DFT results

HfTaSi4C6 (Cm) | r2SCAN meta-GGA | volume 11.8 Å³ per atom
Ba2SnGeO6 (P4/mmm), +1.2% biaxial strain in the (001) plane | GGA-PBEsol | volume 13.3 Å³ per atom
TlLaSeTe (P6̄m2, hexagonal), on the lattice of YTlSeTe | r2SCAN meta-GGA | bulk modulus B0 50 GPa
AlNb₄GeC₂ (P6̄m2, hexagonal) | DFT-LDA (remark: doubtful: it includes the strain energy of another functional's geometry) | E_form -0.59 eV per atom
SnCuAgTe₃ (P2₁/m, monoclinic), +0.8% uniaxial strain along [100] | r2SCAN meta-GGA | volume 26.7 Å³ per atom
PdOsSc₂ (P4/mmm, tetragonal) | RPA@r2SCAN | E_form -0.73 eV per atom
Sr₄Si₃O₁₀ (I4/mmm, tetragonal) | mTASK | calculated minimum vertical band gap 6.701 eV
Pb₂NiCoCa (P4₂/mmc, tetragonal) | HSE12 | magnetization M 0.36 Bohr magnetons per atom
C₃₀H₂₀ (P1̄, triclinic), at 1 GPa | HISS (remark: doubtful) | average electron effective mass 2.72 m_0
Ti₂N₂Te (P3̄m1, trigonal) | TM | E_form -1.23 eV per atom
Hg₂Mg₃S₄Se (I4̄m2, tetragonal) | HSE06 hybrid DFT | density ρ 4.604 g/cm³ | average nearest-neighbour interatomic distance 2.500 angstrom | cell length a 4.129 angstrom | unit-cell edge length c 28.82 angstrom | average nearest-neighbor distance at the 4-coordinate Mg site 2.462 angstrom
CdCu₂SiSe₂Te₂ (Fmm2, orthorhombic) | HSE06 hybrid DFT | E_form -0.40 eV per atom
PdFe₂ (P3̄m1, trigonal) | r2SCAN meta-GGA | calculated band gap 0.00 eV
P₂S₃O₂ (C2/c, monoclinic) | r2SCAN+D3(BJ) | average nearest-neighbor distance at the 2-coordinate P site 2.090 angstrom
Co₆TiGe₆ (P6/mmm, hexagonal), -2% uniaxial strain along [11-20] | MACE-MPA-0 (machine-learned potential) | volume 13.0 Å³ per atom
Ni₆FeGe (P4/mmm, tetragonal), +1.6% uniaxial strain along [001] | SCAN | DOS near EF (about ±0.2 eV) 0.561 states/eV per atom | spin polarization ratio near the Fermi energy -50.80 % | largest single-site spin moment (m_max) 3.214 Bohr magnetons
Zr2TiPtS8 (P2/m), +1.2% uniaxial strain along [010] | r2SCAN+D3(BJ) | volume 21.0 Å³ per atom
Zn₂HgMg₃S₆ (Cm, monoclinic) | GGA-PBEsol | E_form -1.00 eV per atom
ZnCa₂S₃ (P3̄m1, trigonal) | HSE06 hybrid DFT (remark: doubtful: it includes the strain energy of another functional's geometry) | E_form -1.69 eV per atom
TiPt2S3Se3 (R3), on the lattice of TiSn2S3Se3 | B1WC | calculated minimum vertical band gap 1.818 eV
SnC2N2Se2 (P-1), at 3 GPa | GW (G₀W₀@r2SCAN) | calculated minimum vertical band gap 3.272 eV
C2H8CdN2O4Te2 (P21/c), at 8 GPa | N12 | harmonic mean of the directional hole effective masses 1.529 m_0
FeCoAl (P63/mmc) | MACE-MPA-0 (machine-learned potential) | GH 51.99 GPa | VRH Young's modulus 142.0 GPa | elastic stiffness coefficient c11 331.2 GPa | elastic stiffness coefficient c12 154.8 GPa | elastic stiffness coefficient c13 78.84 GPa | elastic stiffness coefficient c33 310.2 GPa
MgRuCo2C (P4/mmm), -1.5% biaxial strain in the (001) plane | DFT-LDA | DOS near EF (about ±0.2 eV) 0.917 states/eV per atom | largest single-site spin moment (m_max) 0.000 Bohr magnetons | E_strained − E_unstrained 8.504 meV atom⁻¹ | average in-plane stress (tensile positive) -8.818 GPa
AlPd₃PtIr₃ (C2/c, monoclinic), on the lattice of Ni3PtPd3Al | HSE06 hybrid DFT | calculated band gap 0.00 eV
Na₃Ba₃As₂Bi (P6̄2m, hexagonal), at 3 GPa | TPSSh | calculated band gap 1.29 eV
Al₄Pt₃IrSr₂ (P4̄m2, tetragonal) | r2SCAN meta-GGA | E_form -1.02 eV per atom
ordered Ga₀.₅Al₀.₅Sb (Cm, monoclinic) | r2SCAN meta-GGA | volume 23.5 Å³ per atom
Y2HgAl (P4/mmm), on the lattice of Y2ZnAl | GGA-PBEsol | DOS near EF (about ±0.2 eV) 0.605 states/eV per atom | average Fermi velocity 3.237 10⁵ m/s | GH 38.29 GPa | VRH Young's modulus 100.8 GPa | elastic stiffness coefficient c11 115.6 GPa | elastic stiffness coefficient c12 72.02 GPa
Ni₄Ca₄Si₃Ge (R3, rhombohedral), +4.5% biaxial strain in the (0001) plane | r2SCAN meta-GGA | DOS near EF (about ±0.4 eV) 0.373 states/eV per atom | E_strained − E_unstrained 30.03 meV atom⁻¹ | average in-plane stress (tensile positive) 5.101 GPa
Ba2LaNbO6 (C2/m) | GGA-PBEsol | bulk modulus B0 130 GPa
YCrFeCoC (Pmmm), -1.5% biaxial strain in the (001) plane | PBEsol+DMFT | highest long-lived on-site d-electron moment in the paramagnetic (PM) phase 1.462 Bohr magnetons | largest equal-time local magnetic moment of any d shell 2.346 Bohr magnetons